Computed values

When gaseous Al(MeCp)(CH3)2 (10 Pa in 100 Pa of N2) is calculated with unimolecular rate theory on r2SCAN-D4//PBE0-D3(BJ) (remark: the same calculation in ωB97M-V missed its lab check on main-group rates), the log10 of an upper bound on the total one-step unimolecular decomposition rate in s⁻¹ (100 °C) is -11.1, the log10 of an upper bound on the total one-step unimolecular decomposition rate in s⁻¹ (200 °C) is -6.0, the log10 of an upper bound on the total one-step unimolecular decomposition rate in s⁻¹ (300 °C) is -2.6, the log10 of an upper bound on the total one-step unimolecular decomposition rate in s⁻¹ (400 °C) is -0.3 and the temperature at which an upper bound on the total one-step unimolecular decomposition rate reaches 0.01 s⁻¹ is 325 °C.
We ran unimolecular rate theory on ωB97M(2)//PBE0-D3(BJ) on gaseous Al(EtCp)Cl2 (10 Pa in 100 Pa of N2) (remark: the same calculation in ωB97M-V missed its lab check on main-group rates) and found that its log10 of an upper bound on the total one-step unimolecular decomposition rate in s⁻¹ (100 °C) is -14.7, its log10 of an upper bound on the total one-step unimolecular decomposition rate in s⁻¹ (200 °C) is -8.8, its log10 of an upper bound on the total one-step unimolecular decomposition rate in s⁻¹ (300 °C) is -4.9, its log10 of an upper bound on the total one-step unimolecular decomposition rate in s⁻¹ (400 °C) is -2.2 and its temperature at which an upper bound on the total one-step unimolecular decomposition rate reaches 0.01 s⁻¹ is 410 °C.
When gaseous Co(EtCp)2 (10 Pa in 100 Pa of N2) is calculated with unimolecular rate theory on r2SCAN-D4//PBE0-D3(BJ) (remark: the same calculation in ωB97M-V missed its lab check on main-group rates; a ground state's spin is unsure), the log10 of an upper bound on the total one-step unimolecular decomposition rate in s⁻¹ (100 °C) is -12.7, the log10 of an upper bound on the total one-step unimolecular decomposition rate in s⁻¹ (200 °C) is -6.2, the log10 of an upper bound on the total one-step unimolecular decomposition rate in s⁻¹ (300 °C) is -2.0, the log10 of an upper bound on the total one-step unimolecular decomposition rate in s⁻¹ (400 °C) is 0.9 and the temperature at which an upper bound on the total one-step unimolecular decomposition rate reaches 0.01 s⁻¹ is 300 °C.
We ran unimolecular rate theory on ωB97M-V//PBE0-D3(BJ) on gaseous CHCCHCCCHCHO (10 Pa in 100 Pa of N2) (remark: this method missed its lab check on main-group rates; faster routes may be missing) and found that its log10 of an upper bound on the total one-step unimolecular decomposition rate in s⁻¹ (100 °C) is -24.9, its log10 of an upper bound on the total one-step unimolecular decomposition rate in s⁻¹ (200 °C) is -15.9, its log10 of an upper bound on the total one-step unimolecular decomposition rate in s⁻¹ (300 °C) is -10.0, its log10 of an upper bound on the total one-step unimolecular decomposition rate in s⁻¹ (400 °C) is -5.6 and its temperature at which an upper bound on the total one-step unimolecular decomposition rate reaches 0.01 s⁻¹ is 515 °C.
When gaseous CH2CHI (10 Pa in 100 Pa of N2) is calculated with unimolecular rate theory on r2SCAN-D4//PBE0-D3(BJ) (remark: the same calculation in ωB97M-V missed its lab check on main-group rates; faster routes may be missing), the log10 of an upper bound on the total one-step unimolecular decomposition rate in s⁻¹ (100 °C) is -19.3, the log10 of an upper bound on the total one-step unimolecular decomposition rate in s⁻¹ (200 °C) is -12.4, the log10 of an upper bound on the total one-step unimolecular decomposition rate in s⁻¹ (300 °C) is -8.0, the log10 of an upper bound on the total one-step unimolecular decomposition rate in s⁻¹ (400 °C) is -5.0 and the temperature at which an upper bound on the total one-step unimolecular decomposition rate reaches 0.01 s⁻¹ is 540 °C.
When gaseous cyclo[CH(CH3)CH2CH2CH2CH2] (10 Pa in 100 Pa of N2) is calculated with unimolecular rate theory on ωB97M(2)//PBE0-D3(BJ) (remark: the same calculation in ωB97M-V missed its lab check on main-group rates; faster routes may be missing), the log10 of an upper bound on the total one-step unimolecular decomposition rate in s⁻¹ (100 °C) is -32.3, the log10 of an upper bound on the total one-step unimolecular decomposition rate in s⁻¹ (200 °C) is -21.4, the log10 of an upper bound on the total one-step unimolecular decomposition rate in s⁻¹ (300 °C) is -14.3, the log10 of an upper bound on the total one-step unimolecular decomposition rate in s⁻¹ (400 °C) is -9.3 and the temperature at which an upper bound on the total one-step unimolecular decomposition rate reaches 0.01 s⁻¹ is 630 °C.
We ran unimolecular rate theory on r2SCAN-D4//PBE0-D3(BJ) on gaseous CHCCHCCHCHO (10 Pa in 100 Pa of N2) (remark: the same calculation in ωB97M-V missed its lab check on main-group rates; faster routes may be missing) and found that its log10 of an upper bound on the total one-step unimolecular decomposition rate in s⁻¹ (100 °C) is -19.9, its log10 of an upper bound on the total one-step unimolecular decomposition rate in s⁻¹ (200 °C) is -11.7, its log10 of an upper bound on the total one-step unimolecular decomposition rate in s⁻¹ (300 °C) is -6.3, its log10 of an upper bound on the total one-step unimolecular decomposition rate in s⁻¹ (400 °C) is -2.6 and its temperature at which an upper bound on the total one-step unimolecular decomposition rate reaches 0.01 s⁻¹ is 425 °C.
We ran unimolecular rate theory on CCSD(T)//PBE0-D3(BJ) on gaseous WOF2 (10 Pa in 100 Pa of N2) (remark: the same calculation in ωB97M-V missed its lab check on main-group rates; the fastest channel needs a change of spin, so may be far slower) and found that its log10 of an upper bound on the total one-step unimolecular decomposition rate in s⁻¹ (100 °C) is -67.1, its log10 of an upper bound on the total one-step unimolecular decomposition rate in s⁻¹ (200 °C) is -50.1, its log10 of an upper bound on the total one-step unimolecular decomposition rate in s⁻¹ (300 °C) is -39.1 and its log10 of an upper bound on the total one-step unimolecular decomposition rate in s⁻¹ (400 °C) is -31.5.